DFT results

[r²SCAN] β1-Cu3Al (space group Fm-3m, No. 225), -0.75% biaxial strain parallel to (110): mean atomic volume = 12.0 Å3/atom
[PET-OMat-S (machine-learned potential)] Cr2AgN (space group Pmmn, No. 59) (remark: not the ground state): frequency of the lowest Γ-point optical mode (negative values denote imaginary frequencies) = 87.06 cm-1